| Formula | System | Functional | Remark | Initial-state contribution to the O 1s binding energy shift from the average over O atoms in the defect-free film [eV] | Initial-state O 1s core-level binding energy shift relative to the same atom in the defect-free structure [eV] |
|---|---|---|---|---|---|
| glassy InGaZnO₄ | O atom (bonded to 1 In, 1 Ga and 2 Zn; 2.74 Å from the defect) at an O vacancy (charge +2; the missing O was bonded to 1 In and 3 Zn; nearest metals Zn at 2.0 Å, Zn at 2.1 Å, In at 2.3 Å, Zn at 2.6 Å and In at 3.2 Å) | r2SCAN | not checked against measurements; a learned potential made the glass; without the cell's charged background, about 0.2 eV higher per unit of positive charge; with the core hole its sign may differ | -0.10 | -0.05 |